DFT results

Crystal; Symmetry; Case; Method; Remark; Result
polar orthorhombic Hf₀.₅Zr₀.₅O₂ (space group 29) with cation-site Mg at 3.12% and compensating O vacancies on 1.56% of the O sublattice; -; clamped to the polar phase's (111) plane at -1% biaxial strain, in its own lowest orientation, one quasi-random Zr16Hf15MgO63 cell; r2SCAN+rVV10; -; "volume per cation site 33.16 Å^3; σ_∥ (mean in-plane stress, tensile positive) -3.5 GPa"
Mo; Im3̄m, #229; unsupported 2.28-nm-thick nanosheet with (111) faces, made, 25 atomic layers, 300 K, current along [1-21]; PBEsol + non-self-consistent spin-orbit coupling on rescaled r2SCAN geometries; not checked against measurements; "conductance per unit width in the ballistic limit (Fermi energy shifted by -0.2 eV) 15.8 G₀/nm; conductance per unit width in the ballistic limit (Fermi energy shifted by -0.1 eV) 15.0 G₀/nm; conductance per unit width in the ballistic limit (Fermi energy shifted by +0.1 eV) 13.2 G₀/nm; conductance per unit width in the ballistic limit (Fermi energy shifted by +0.2 eV) 15.2 G₀/nm"
amorphous indium gallium oxide with an atomic In:Ga ratio of 1:2; -; O atom (bonded to 1 In and 2 Ga at 1.83 to 2.14 Å), defect-free, quenched sample 2; LAK on r2SCAN geometries; "such values missed their lab check; a learned potential made the glass"; ¹⁷O quadrupolar coupling constant C_Q 4.99 MHz
Ti(NH)F₂(ads) → TiF₂(ads) + NH(ads) on mixed-terminated (N/Ti) TiN(100); -; -; r2SCAN+rVV10//rev-vdW-DF2; "the same calculation in rev-vdW-DF2 missed its lab check; the barrier may be too low, as DFT didn't follow the whole path"; intrinsic activation energy of the surface step, from the adsorbed reactant 2.45 eV
Si(100)-(2×1), with one Cl on each dimer atom; -; "surface Cl atom (bonded to Ga of the adsorbate; 3.0 Å above the adsorbate-free surface's top heavy atom) beside reacted GaEt3 (split into C4H10ClGa (with Cl from the slab, with no bond to the surface) and C2H5 (on Si)), coverage 0.85 per nm²"; r2SCAN on r2SCAN+rVV10 geometries; other products may be lower; "Bader atomic charge q(Cl) in the electronic ground state -0.64 e; Bader charge of Cl with the core hole (hole charge included) 0.09 e"
amorphous oxide with a metal composition of In:Ga:Zn = 2:3:1; -; Ga atom (bonded to 5 O at 1.89 to 2.03 Å), defect-free, quenched sample 2; r2SCAN with semicore states; "such values missed their lab check; a learned potential made the glass; the sign means little, as η is near 1"; ⁷¹Ga quadrupole coupling constant (C_Q) 14.9 MHz
AsH₂AsH + H⁻ channel of DEA to gaseous As₂H₄; -; parent molecule: diarsane; ωB97M-V//ωB97X-D3(BJ); not checked against measurements; thermochemical reaction threshold ΔE(0 K) 2.27 eV
hexagonal La₂O₃; -; lanthanum-site vacancy, net spin 1 μB at charge 0 and 0 μB at charge -1, in a metastable form at charge -1; HISS; "the same atoms are lower as another defect; such values missed their lab check"; "vertical photoluminescence energy for electron capture at charge 0 2.66 eV; vertical optical ionization energy, electron to the conduction band, initial charge state -1 5.81 eV"
fcc Al(111) with one surface Al vacancy per cell; -; 111 Å² surface cell; PBEsol + Boltzmann transport; the same calculation in r2SCAN missed its lab check; "complement of the specularity parameter, 1 - p (0 for specular scattering) 0.626; resistivity size-effect coefficient per surface, Δρ × t, thick-film limit 5.59 μΩ cm nm; σ_d (diffuse scattering, per defect) 15.1 Å²; excess ρ·t over the clean surface for a normalized defect density of 1 nm⁻² 1.35 μΩ cm nm"
initially bare (101̄0)-oriented AlN after a surface uptake of 2.2 × 10¹⁴ HCl/cm²; -; 0.93 nm² cell; r2SCAN+rVV10; -; change in the vacuum level from the unmodified surface, with potentials aligned deep in the slab 0.98 eV
elementary step cyclo[CH₂CH₂CH₂CHCH]* → cyclo[CH₂CH₂CHCHCH]* + H* on the Ir(211) surface; -; -; harmonic transition-state theory on r2SCAN+rVV10//rev-vdW-DF2; the same calculation in rev-vdW-DF2 missed its lab check on barriers; "log10 of the forward rate coefficient in s⁻¹ at 200 °C 11.5; log10 of the forward rate coefficient in s⁻¹ at 300 °C 11.8; log10 of the forward rate coefficient in s⁻¹ at 400 °C 12.1; log10 k_b (s⁻¹ per site, unit coverages) at 300 °C 4.1; log10 of the reaction probability per gas-surface collision at 300 °C 0.0"
an isolated pair of neutral Ne and Cs atoms; -; lowest electronic state found, spin-unrestricted; scalar-relativistic r2SCAN; -; "mean-square total spin ⟨S²⟩ at a distance of 2 Å 0.75; mean-square total spin ⟨S²⟩ at a distance of 2.2 Å 0.75; mean-square total spin ⟨S²⟩ at a distance of 2.4 Å 0.75; mean-square total spin ⟨S²⟩ at a distance of 2.6 Å 0.75; mean-square total spin ⟨S²⟩ at a distance of 2.8 Å 0.75; mean-square total spin ⟨S²⟩ at a distance of 3 Å 0.75"
additional silicon atom in the amorphous Ta₇₅Si₂₅ matrix; -; relaxed from the largest voids, mean over sites; r2SCAN meta-GGA; a learned potential made the glass; "Bader effective charge of Si at its stable site, positive for electron loss -0.99 e; atomic volume of Si at its relaxed site from Bader analysis 15.4 Å^3; magnetic moment on Si at its relaxed site 0.0 μ_B; nearest-neighbor distance of Si in the relaxed structure 2.36 Å"
gaseous BBr2; -; name: boron dibromide; binary-encounter-Bethe (BEB) theory on Hartree-Fock orbitals with an ωB97M-V threshold; not checked against measurements; "70 eV total electron ionisation (EI) cross-section 9.55 Å²; 100 eV total electron ionisation (EI) cross-section 8.95 Å²; 200 eV total electron ionisation (EI) cross-section 6.70 Å²; 500 eV total electron ionisation (EI) cross-section 3.76 Å²; 1000 eV total electron ionisation (EI) cross-section 2.23 Å²"
polar orthorhombic HfO₂ (space group 29) with cation-site Al at 6.25% and compensating O vacancies on 1.56% of the O sublattice; -; (001) film at -3% biaxial strain, one quasi-random Hf30Al2O63 cell, uniform polarization reversal with oxygen crossing the cation planes, through Pbcm; r2SCAN+rVV10; "this method missed its lab check; real films switch at far lower fields"; "intrinsic switching field from the maximum slope of the energy path, forward 17.0 MV/cm; theoretical intrinsic coercivity from the steepest slope of the polarization-reversal path, backward 14.2 MV/cm"
low-density amorphous InGaZnO₄ (5.53 g/cm³); -; "O atom (bonded to 1 Ga and 2 Zn; 2.91 Å from the defect) at an O vacancy holding two H (charge 0; as two H on metals; the missing O was bonded to 2 In and 1 Zn; nearest metals In at 2.0 Å, Zn at 2.1 Å, In at 2.1 Å, Zn at 3.6 Å and Zn at 3.6 Å)"; LAK on r2SCAN geometries; "such values missed their lab check; a learned potential made the glass"; ¹⁷O quadrupolar coupling constant C_Q 4.71 MHz